{"formula": "ordered AlSe0.5S0.5", "sg": "#160", "case": "ultrathin sheet, 2L", "xc": "DFT-LDA", "remark": "doubtful", "EA [eV]": 4.15}
{"formula": "wurtzite AlN", "case": "(11-20) slab, thickness t = 9.4 Å", "measured": "bulk AlN (wurtzite, P63mc): band gap = 6.2 eV (298 K)", "xc": "SCAN", "theoretical direct gap Eg,dir [eV]": 3.445}
{"formula": "Sn2CGe", "sg": "#186", "case": "(10-10) slab, thickness t = 13.5 Å", "xc": "DFT (PBEsol)", "work function φ [eV]": 4.60}
{"formula": "LaSiGeTaO8", "sg": "I-4m2", "xc": "SevenNet-l3i5+D3(BJ) (machine-learned potential)", "atomic volume [Å^3/atom]": 12.3}
{"formula": "CuPt-ordered GaAs0.5Sb0.5", "sg": "#160", "case": "(11-20) slab, thickness t = 8.3 Å", "xc": "DFT (PBE)", "remark": "doubtful: it includes the strain energy of another functional's geometry", "γ_surf [J m⁻²]": 0.41}
{"formula": "ordered Ga0.75Al0.25N", "sg": "#156", "case": "(11-20) slab, thickness t = 4.8 Å", "xc": "MACE-MPA-0 (machine-learned potential)", "γ_surf [J m⁻²]": 1.75}
{"formula": "PbSiGe2", "sg": "#160", "xc": "DFT (PBE)", "atomic volume [Å^3/atom]": 27.3}
{"formula": "SrLi", "sg": "Pm-3m", "xc": "LDA (VWN)", "remark": "doubtful: it includes the strain energy of another functional's geometry", "ΔH_mix from the Im-3m end members Sr and Li [meV per atom]": 34.85}
{"formula": "WO3", "sg": "#221", "measured": "WO3 (phase not stated): band gap = 2.8 eV (orthorhombic)", "xc": "HSE03", "theoretical largest Eg near the Fermi energy [eV]": 1.209, "theoretical E_gap (HOMO-LUMO) [eV]": 1.209}
{"formula": "MoGeSi", "sg": "#107", "case": "(110) slab, thickness t = 4.6 Å", "xc": "BLYP", "remark": "doubtful: it includes the strain energy of another functional's geometry", "γ_surf [J m⁻²]": 1.13}
{"formula": "TaWSi4", "sg": "#65", "case": "(010) slab, thickness t = 8.0 Å", "xc": "DFT (PBEsol)", "average nearest-neighbor distance ⟨dNN⟩ [Å]": 2.535, "distance between the top and bottom atomic planes of the slab [Å]": 6.404, "shortest interatomic distance d_min [Å]": 2.514}
{"formula": "TiGaSb", "sg": "Fdd2", "case": "(100) surface, 6.6 Å film", "xc": "SCAN", "work function φ [eV]": 4.20}
{"formula": "MgHfO3", "sg": "#161", "xc": "DFT (PBEsol)", "atomic volume [Å^3/atom]": 11.4}
{"formula": "LaAlO3", "sg": "#140", "case": "(100) slab, thickness t = 10.8 Å", "xc": "HSE06@PBE", "EA [eV]": 1.84}
{"formula": "LaScNb2O8", "sg": "#8", "xc": "optB88-vdW", "formation energy [eV per atom]": -3.46}
{"formula": "Cd3ZnSSe3", "sg": "#8", "case": "(010) slab, thickness t = 4.2 Å", "xc": "PET-OMat-S (machine-learned potential)", "γ_surf [J m⁻²]": 0.19}
{"formula": "CrTaO4", "sg": "#65", "case": "(010) slab, thickness t = 13.1 Å", "xc": "DFT (PBE)", "remark": "doubtful: it includes the strain energy of another functional's geometry", "γ_surf [J m⁻²]": 0.60}
{"formula": "TaSi3C4", "sg": "#156", "case": "(11-20) slab, thickness t = 4.7 Å", "xc": "r2SCAN meta-GGA", "theoretical band gap Eg [eV]": 0.00}
{"formula": "ZnTe", "sg": "#216", "case": "(110) slab, thickness t = 4.4 Å", "measured": "bulk ZnTe (F-43m): band gap = 2.2 eV (approximate)", "xc": "HSE06@PBE", "theoretical band gap Eg [eV]": 3.13}
{"formula": "MoSeTe", "sg": "P63mc", "xc": "DFT-LDA", "effective mass of electrons [mₑ]": 0.52}
{"formula": "ZrGe2Si3N8", "sg": "#6", "xc": "DFT (PBEsol)", "unit-cell parameter a [Å]": 7.985, "unit-cell parameter b [Å]": 3.040, "lattice parameter c [Å]": 8.012}
{"formula": "HfWCGe", "sg": "#160", "case": "O at the C position, 1 in every 7 substituted", "xc": "r2SCAN meta-GGA", "remark": "doubtful", "substitution energy E_sub [eV]": -1.00}
{"formula": "SnCSi10", "sg": "Cm", "xc": "AM05", "remark": "doubtful: it includes the strain energy of another functional's geometry", "formation energy [eV per atom]": 0.20}
{"formula": "ordered In1.5Al0.5O3", "sg": "#146", "xc": "DFT (PBEsol)", "theoretical largest Eg near the Fermi energy [eV]": 1.722, "theoretical E_gap (HOMO-LUMO) [eV]": 1.722}